Calculated properties

tetragonal NbFeIr₂ (P4/mmm) was studied in mTASK, where its net moment equals 0.6 μB/atom.

Within v2-sregTM, Co2Ir3Al4 (Pmmm) (spins up-up-down) is found to have a net moment of 0.2 μB/atom.

Within DFT-PBEsol, cubic Mn₃Ge (Pm-3m) (+3% [001]/[110] shear strain) is found to have a net moment of 1.3 μB/atom. Experiment gives unstrained Mn3Ge (D0_22, I4/mmm) a saturation moment per atom of 0.23 μB (298 K, composition Mn3.4Ge).

monoclinic Li₂CrBr₄ (C2/m) (+1.6% equibiaxial strain in (010)) was studied in Hartree-Fock, where its net moment equals 0.0 μB/atom.